DFT results

isolated neutral Cr–Ga atom pair, lowest state found, referenced to the free atoms | scalar-relativistic PBE0 (remark: not checked against measurements) | potential energy of interaction with the atoms 1.2 Å apart 39.81 eV | potential energy of interaction with the atoms 1.3 Å apart 25.85 eV | potential energy of interaction with the atoms 1.4 Å apart 16.89 eV | potential energy of interaction with the atoms 1.5 Å apart 11.14 eV | potential energy of interaction with the atoms 1.6 Å apart 7.308 eV | potential energy of interaction with the atoms 1.8 Å apart 2.744 eV
amorphous In-Ga-Zn oxide (In:Ga:Zn = 1:4:1), O atom (bonded to 1 In and 2 Ga; 3.92 Å from the defect) at an O vacancy (charge +2; the missing O was bonded to 3 Ga; nearest metals Ga at 2.0 Å, Ga at 2.1 Å, Ga at 2.2 Å, Ga at 2.9 Å and Ga at 3.5 Å) | LAK on r2SCAN geometries (remark: such values missed their lab check; a learned potential made the glass; includes a lasting rearrangement of the glass) | C_Q(¹⁷O) 4.53 MHz
gas-phase reaction Ir(acac)(chd) → Ir(acac) + chd, acac: acetylacetonato, chd: 1,3-cyclohexadiene | a collision-limit estimate on PBE0-D3(BJ) (remark: not checked against measurements) | log10 of an upper bound on the high-pressure rate constant in s⁻¹ at 200 °C -25.5 | log10 of an upper bound on the high-pressure rate constant in s⁻¹ at 300 °C -17.5 | log10 of an upper bound on the high-pressure rate constant in s⁻¹ at 400 °C -11.9
amorphous indium gallium zinc oxide with an atomic ratio of In:Ga:Zn = 5:1:6, O atom (bonded to 2 In and 3 Zn at 2.04 to 2.43 Å), sample 4, generated by quenching, no defect introduced | LAK on r2SCAN geometries (remark: such values missed their lab check; a learned potential made the glass) | C_Q(¹⁷O) 1.41 MHz